wurtzite AlN, point defect Pt_i | G0W0 from r2SCAN + r2SCAN relaxation energies (remark: a lower state may be missing; spin-orbit coupling matters here, and is left out; less sure for a partly filled d or f shell; an unsure finite-size correction; the host's gap may be too narrow; not converged with the cell's size; not checked against measurements) | transition level above valence band (+4/+3) 0.54 eV | transition level above valence band (+3/+1) 1.15 eV
an adatom of Ti on free-standing monolayer InSe | DFT-HSE06 (remark: a charge is only barely stable; such values missed their lab check) | transition level above valence band (0/-1) 2.23 eV | transition level below conduction band (0/-1) 0.04 eV | transition level relative to the vacuum level (0/-1) -4.20 eV
a vacancy of Se in free-standing monolayer GeSe (puckered) | r2SCAN+rVV10 + spin-orbit coupling (remark: such values missed their lab check) | transition level above valence band (+1/0) -0.11 eV | transition level below conduction band (+1/0) 1.68 eV | transition level relative to the vacuum level (+1/0) -5.08 eV | transition level above valence band (0/-1) 1.07 eV | transition level below conduction band (0/-1) 0.50 eV | transition level relative to the vacuum level (0/-1) -3.90 eV
3C-GaP, point defect As_i | G0W0 from r2SCAN + r2SCAN relaxation energies (remark: a lower state may be missing; a charge may not be stable; an unsure finite-size correction; the guest may have taken a host atom's site; not converged with the cell's size; not checked against measurements) | transition level above valence band (+3/+2) 0.06 eV
2H-MoSe2, point defect F_i | HSE06 + a hydrogenic model with r2SCAN's band mass (remark: a lower state may be missing; this method missed its lab check) | transition level above valence band (0/-1) 0.08 eV | transition level below conduction band (0/-1) 1.33 eV
monoclinic ZrO2, point defect Mo_i | DD-RSH-CAM (remark: a lower state may be missing; less sure for a partly filled d or f shell; this method missed its lab check) | transition level above valence band (+5/+4) 2.18 eV | transition level below conduction band (+5/+4) 4.11 eV | transition level above valence band (+4/+3) 2.58 eV | transition level below conduction band (+4/+3) 3.71 eV | transition level above valence band (+3/+2) 3.49 eV | transition level below conduction band (+3/+2) 2.80 eV
interstitial O in amorphous In-Zn oxide (In:Zn = 2:1), at a site where it rests at charge 0 as a peroxide ion, with O bonded to In at 2.20 Å, In at 2.26 Å, and O bonded to In at 2.18 Å, In at 2.26 Å, In at 2.31 Å | DFT-HSE06 (remark: a learned potential made the glass; not checked against measurements, and a related check on crystals missed; one site in one model) | transition level above valence band (0/-2) 1.50 eV
B4 ZnO, point defect Pd_Zn, net spin 2 μB at charge 0 and 1 μB at charge -1 | HISS (remark: this method missed its lab check) | transition level above valence band (0/-1) 2.96 eV | transition level below conduction band (0/-1) 0.50 eV
Si2CN4 in Aea2, point defect As_i | DFT-HSE06 (remark: a lower state may be missing; the host's gap may be too narrow; this method missed its lab check) | transition level above valence band (+3/+2) 0.75 eV | transition level below conduction band (+3/+2) 5.06 eV | transition level above valence band (+2/+1) 1.31 eV | transition level below conduction band (+2/+1) 4.50 eV | transition level above valence band (+1/0) 2.35 eV | transition level below conduction band (+1/0) 3.46 eV
wurtzite BeO in P63mc, H_i–V_O complex, in its lowest form at each charge | DFT-r2SCAN (remark: not checked against measurements) | transition level above valence band (-1/-3) 7.62 eV | pressure coefficient of the transition level's height above the valence band (-1/-3) 38 meV/GPa | pressure coefficient of the transition level's depth below the conduction band (-1/-3) 11 meV/GPa
AlSb in F-43m, As on Al's site | r2SCAN+rVV10 with HSE06 band edges (remark: spin-orbit coupling matters here, and is left out; a charge may not be stable) | transition level above valence band (+2/+1) 0.22 eV | transition level below conduction band (+2/+1) 1.54 eV
tetragonal GeO2, point defect Li_i | HSE06 + a hydrogenic model with r2SCAN's band mass (remark: a lower state may be missing; the host's gap may be too narrow; this method missed its lab check) | transition level above valence band (+1/0) 3.78 eV | transition level below conduction band (+1/0) 0.02 eV
Si2ON2 in Cmc21, point defect In_Si | r2SCAN with HSE06 band edges + a polaron self-interaction correction (remark: the host's gap may be too narrow; this method missed its lab check) | transition level above valence band (0/-1) 1.45 eV | transition level below conduction band (0/-1) 5.16 eV
cubic ZnS, point defect As_S | DFT-HSE06 (remark: a charge may not be stable; the host's gap may be too narrow; not checked against measurements) | transition level above valence band (+2/+1) 0.07 eV | transition level below conduction band (+2/+1) 3.31 eV
vanadium on W's site beside O on Se's site in free-standing monolayer 2H-WSe2 | DFT-HSE06 (remark: depends on the cell's size; such values missed their lab check) | transition level above valence band (+1/0) -0.18 eV | transition level below conduction band (+1/0) 2.25 eV | transition level relative to the vacuum level (+1/0) -5.65 eV
cubic diamond (C), point defect Zr_C | DD-RSH-CAM (remark: less sure for a partly filled d or f shell) | transition level above valence band (+1/0) 0.65 eV | transition level below conduction band (+1/0) 4.91 eV
an adatom of F on free-standing monolayer 1T-SnSe2 | DFT-HSE06 (remark: the same atoms are lower as another defect; such values missed their lab check) | transition level above valence band (+1/0) 0.86 eV | transition level below conduction band (+1/0) 0.66 eV | transition level relative to the vacuum level (+1/0) -5.72 eV | transition level above valence band (0/-1) 0.90 eV | transition level below conduction band (0/-1) 0.62 eV | transition level relative to the vacuum level (0/-1) -5.67 eV
zinc-blende Ge0.5Si0.5, point defect Sc_Ge | G0W0 from r2SCAN + r2SCAN relaxation energies (remark: less sure for a partly filled d or f shell; not converged with the cell's size; not checked against measurements) | transition level above valence band (0/-1) 0.51 eV
H adatom on a freestanding MoSi2N4 monolayer | r2SCAN+rVV10 (remark: depends on the cell's size; one charge is never the lowest in HSE06 (negative U); such values missed their lab check) | transition level above valence band (0/-1) 0.65 eV | transition level below conduction band (0/-1) 1.26 eV | transition level relative to the vacuum level (0/-1) -4.83 eV
diamond cubic Si in Fd-3m, V_Si–Ga_Si complex, net spin 1 μB at charge 0 and 2 μB at charge -1 | HISS (remark: the spin is unsure; this method missed its lab check) | transition level above valence band (0/-1) 0.80 eV | transition level below conduction band (0/-1) 0.61 eV
adatom of S on free-standing monolayer MoS2 (2H) under 2% biaxial compression | rev-vdW-DF2 (remark: such values missed their lab check) | transition level above valence band (0/-1) 2.06 eV | transition level below conduction band (0/-1) -0.25 eV | transition level relative to the vacuum level (0/-1) -4.01 eV
bixbyite In2O3 in Ia-3, point defect Tc_In, in its lowest form at each charge | DFT-HSE06 (remark: not checked against measurements) | transition level above valence band (+3/+2) 0.77 eV
HfSiO4 in I41/amd, point defect B_Si | DFT-HSE06 (remark: a charge may not be stable; the carriers may be the host's own; the host's gap may be too narrow; not checked against measurements) | transition level above valence band (+1/0) 1.05 eV | transition level below conduction band (+1/0) 6.17 eV
Al7BN8 in Cm, Mo on Al's site, an ordered alloy, on the 4b site with 4 N neighbours at a mean 1.90 Å | DFT-HSE06 (remark: less sure for a partly filled d or f shell; a charge may not be stable; the carriers may be the host's own; the host's gap may be too narrow) | transition level above valence band (-2/-3) 5.00 eV | transition level below conduction band (-2/-3) 0.06 eV
4H-SiC, point defect Be_C, on the 2a site with 4 Si neighbours at a mean 1.89 Å | G0W0 from r2SCAN + r2SCAN relaxation energies (remark: the host's gap may be too narrow; not converged with the cell's size; not checked against measurements) | transition level above valence band (-1/-2) 2.44 eV; vs experimental value: SiC (phase not stated): defect level above the valence band 0.42 eV (for Be, Hall mobility, acceptor, one of two levels of double acceptor, simplified analysis, Hall measurements)
ordered Hf0.5Zr0.5O2 in Pc, point defect Cu_Hf, net spin 3 μB at charge 0 and 2 μB at charge -1 | DFT-HSE06 (remark: the same atoms are lower as another defect; the spin is unsure) | transition level above valence band (0/-1) 1.04 eV | transition level below conduction band (0/-1) 4.57 eV
monoclinic HfO2 in P21/c, point defect Mg_Hf, net spin 1 μB at charge +1 and 0 μB at charge 0 | DFT-r2SCAN (remark: the same atoms are lower as another defect; this method missed its lab check) | transition level above valence band (+1/0) 0.17 eV | transition level below conduction band (+1/0) 4.42 eV
B on S's site in free-standing monolayer 1T-HfS2 | dielectric-dependent range-separated hybrid r2SCAN (remark: such values missed their lab check) | transition level above valence band (+2/+1) 1.21 eV | transition level below conduction band (+2/+1) 1.85 eV | transition level relative to the vacuum level (+2/+1) -6.29 eV
cubic perovskite SrTiO3, point defect Sn_Sr | G0W0 from r2SCAN + r2SCAN relaxation energies (remark: the host's gap is unsure; not converged with the cell's size; not checked against measurements) | transition level above valence band (+2/0) 1.98 eV
rutile SnO2, V_O–Al_Sn complex, in its lowest form at each charge | DD-r2SCAN (remark: its two charges lie on unlike sites or axes; not checked against measurements) | transition level above valence band (+2/+1) 0.68 eV | pressure coefficient of the transition level's height above the valence band (+2/+1) -10 meV/GPa | pressure coefficient of the transition level's depth below the conduction band (+2/+1) 63 meV/GPa
cubic Sc2O3, point defect C_O | DFT-HSE06 (remark: a charge may not be stable; the host's gap may be too narrow) | transition level above valence band (+4/+3) 2.78 eV | transition level below conduction band (+4/+3) 2.94 eV | transition level above valence band (+3/+2) 2.79 eV | transition level below conduction band (+3/+2) 2.92 eV
α-Al2O3 in R-3c, interstitial Ag | r2SCAN with HSE06 band edges (remark: a lower state may be missing; the guest may have taken a host atom's site; less sure for a partly filled d or f shell; an unsure finite-size correction; the carriers may be the host's own; a charge may not be stable; the host's gap may be too narrow) | transition level above valence band (+4/+3) 0.58 eV | transition level below conduction band (+4/+3) 7.53 eV